[GGA-PBEsol] Ba2AuS2Br [R-3m]: V/N = 36.7 A^3/atom